DFT results

Q: What does r2SCAN give for the (Al_Zn–V_S) defect complex in cubic ZnS (charge -1, atom: Zn with 3 S at 2.44 to 2.95 Å and 1 Al at 2.49 Å, 1.7 Å from the defect)?
A: The ground-state q_Bader(Zn) is 0.29 e and the Zn Bader charge variation ΔQ with respect to the perfect lattice is -0.65 e.

Task: estimate the r2SCAN on r2SCAN+rVV10 geometries result for a surface Zn atom (bonded to 3 O, and to I of the adsorbate; 1.4 Å below the adsorbate-free surface's top heavy atom) beside the adsorbed product of the step O-H* + SnI4 → O-SnI3* + HI on hydroxylated wz-ZnO(0001) (5.6 μ-OH nm⁻²) (adsorption density 0.92 nm⁻²) (remark: the slab has an unscreened polarization field; the product may have lower forms).
Answer: ground-state partial charge on Zn from Bader analysis 1.19 e and final-state partial charge on Zn from Bader analysis, including the charge of the core hole 1.73 e